Computed values

Task: estimate the PBEsol result for ordered SnSi2.5Ge1.5C2 (space group No. 8).
Answer: bulk modulus 120 GPa

Q: What does vdW-DF3-opt1 give for a (10-10)-oriented surface of Al1 Cu4 (space group No. 164) (9.1 Å film)?
A: The density of states within about 0.2 eV of the Fermi level is 0.319 states/eV per atom.

Q: What does LDA give for Al4 Ir1 Ni2 Rh1 (space group No. 166)?
A: The density of states within about 0.2 eV of the Fermi level is 0.557 states/eV per atom.

Q: What does PET-OMat-S (machine-learned potential) give for chlorine-site sulfur (SCl) in a sheet of Cl1 Li1 O2 (1 in 8)?
A: The substitution energy is -2.30 eV.